DFT results

## a-InGaZnO4 obtained at a quenching rate of 3 K ps⁻¹, Zn atom (bonded to 4 O; 3.76 Å from the defect) at interstitial H (charge +1; as a hydroxyl; nearest metals Zn at 2.3 Å, Ga at 2.4 Å, In at 2.5 Å, In at 2.8 Å and Zn at 3.0 Å)
LAK on r²SCAN geometries results
remark: such values missed their lab check; a learned potential made the glass; includes a lasting rearrangement of the glass
quadrupole coupling C_Q of ⁶⁷Zn: -21.1 MHz